Simulation summary

According to r²SCAN+U+rVV10, Fe2TlNaBr8 in C2/m, #12 has an absolute local spin moment on Fe including SOC of 3.88 μ_B.

According to DFT (r2SCAN), SnCo4Zr in F-43m, #216 has an absolute local spin moment on Zr including SOC of 0.39 μ_B, an absolute local spin moment on Co including SOC of 1.74 μ_B and a net μ_spin (SOC) of 6.04 μB per formula unit.

At the DFT (r2SCAN) level, Hf3Zr4Ti in Pmm2 shows an absolute local spin moment on Ti including SOC of 0.41 μ_B and a net μ_spin (SOC) of 0.31 μB per formula unit.

At the DFT (r2SCAN) level, Ca3UHf2N6 in C2/m shows an absolute local spin moment on U including SOC of 0.81 μ_B and a net μ_spin (SOC) of 1.00 μB per formula unit.

According to r²SCAN+rVV10, Pu2CaBr6 in C2/m, #12 has an absolute local spin moment on Pu including SOC of 5.29 μ_B and a net μ_spin (SOC) of 11.74 μB per formula unit.

According to r²SCAN+rVV10, UBaTlS4 in I4mm, #107 has an absolute local spin moment on U including SOC of 1.05 μ_B.

According to DFT (r2SCAN), IrNi14Mg in Amm2, #38 has an absolute local spin moment on Ir including SOC of 0.46 μ_B and a net μ_spin (SOC) of 10.06 μB per formula unit.

According to r²SCAN+rVV10, Cm2Se2S in Cmcm, #63 has a size of the spin moment μS per curium atom with spin-orbit interaction included of 6.50 μ_B.

At the r²SCAN+rVV10 level, C14H10CuI2O5 in P-1, #2 shows an absolute local spin moment on Cu including SOC of 0.67 μ_B.

At the DFT (r2SCAN) level, Pd7MnSb2As2 in I4/mmm, #139 shows an absolute local spin moment on Mn including SOC of 4.17 μ_B and a net μ_spin (SOC) of 4.25 μB per formula unit.

At the DFT (r2SCAN) level, Fe2IrPd in P4/mmm shows an absolute local spin moment on Fe including SOC of 3.28 μ_B.

At the DFT (r2SCAN) level, PtLa2NaO6 in P2_1/c, #14 shows an absolute local spin moment on Pt including SOC of 0.22 μ_B and a net μ_spin (SOC) of 0.66 μB per formula unit.